Simulation summary

1. Cs2KGaF6 (Fm-3m): AM05+SOC computed band gap 6.42 eV
2. orthorhombic Ga2AlP3 (C222): HSE06 computed band gap 2.30 eV